Computed values

H_i in amorphous InGaZnO4 generated with a cooling rate of 3 K/ps (168-atom supercell, sample 3, E_F at the CBM, referenced to ½H2) was studied in r²SCAN (remark: a learned potential made the glass; not checked against measurements; the trap may ionise in a larger cell), where its defect formation energy at the lowest-energy site (q = -1, OH beside two trapped electrons) equals 0.58 eV.